Compound	Space group	System	Method	Result
rhombohedral CsLaS2	No. 166	P atom occupying a S lattice site, substituted fraction x = 1/14	r2SCAN	lattice constant a 4.354 Å; lattice constant c 24.19 Å; mean distance from the doped site to its 3 nearest neighbours 3.000 Å; change in volume per atom 0.715 %
hexagonal TiVZn6	No. 187	-	HSE06	density of states within about 0.4 eV of the Fermi level 0.391 states/eV per atom